Simulation summary

crystal, symmetry, method, result
sodium tellurate dihydrate, "C2/c, #15", r2SCAN+rVV10, stiffness coefficient c11 84.9 GPa; stiffness coefficient c12 32.5 GPa; stiffness coefficient c13 12.1 GPa; stiffness coefficient c22 87.3 GPa; stiffness coefficient c23 9.1 GPa; stiffness coefficient c33 120 GPa
columbite cobalt niobate, -, r2SCAN+U, stiffness coefficient c11 235 GPa; stiffness coefficient c12 124 GPa; stiffness coefficient c13 129 GPa; stiffness coefficient c22 229 GPa; stiffness coefficient c23 104 GPa; stiffness coefficient c33 279 GPa
SrSnTeSe, "Pmm2, #25", r2SCAN+rVV10, stiffness coefficient c11 64.4 GPa; stiffness coefficient c12 10.5 GPa; stiffness coefficient c13 33.1 GPa; stiffness coefficient c22 108 GPa; stiffness coefficient c23 7.7 GPa; stiffness coefficient c33 52.3 GPa
Ni4Rh3, "C2/m, #12", r2SCAN meta-GGA, stiffness coefficient c44 149 GPa; stiffness coefficient c55 92.5 GPa; stiffness coefficient c66 143 GPa; stiffness coefficient c15 -35.9 GPa; stiffness coefficient c25 0.5 GPa; stiffness coefficient c35 25.1 GPa